Calculated properties

| formula | space group | case | theory | total energy per atom referenced to zero strain [meV/atom] | longitudinal stress in uniaxial tension (+) or compression (−) [GPa] |
|---|---|---|---|---|---|
| RhIn2 | Cmc21 | +1.5% uniaxial strain along [001] | MACE-MPA-0 (machine-learned potential) | 0.774 | 0.709 |
| AlInGa2S4Se2 | P1 | +2.4% uniaxial strain along [010], other dimensions held | r2SCAN | 2.510 | 1.352 |